transition-state theory on optB88-vdW//r2SCAN+rVV10 (no better than guessing on published processes) run on bare Mo(110) versus amorphous SiO2 with 4.1 OH per nm², initial uptake of MoCl5 after the inhibitor p-toluidine (100 Pa; a layer with a one-molecule gap in each cell wherever it stays), precursor at 10 Pa (remark: r2SCAN+rVV10 missed its lab check on sticking probabilities; first steps on ideal surfaces, not a film's selectivity; one patch of a glass that a learned potential made; the slab has a lower form; this approach missed its lab check on selectivity; uptake on Mo(110) may be too high; uptake on SiO2 may be too low) finished: log10 of the uptake rate ratio of Mo(110) to SiO₂ at 250 °C = 0.0, log10 of the uptake rate ratio of Mo(110) to SiO₂ at 400 °C = 0.4, log10 of the uptake rate ratio of Mo(110) to SiO₂ at 550 °C = 1.0